Crystal, Symmetry, Theory, Formation energy [eV per atom]
Cs2AuSbI6, P4/mmm, MACE-MPA-0 (machine-learned potential), -0.91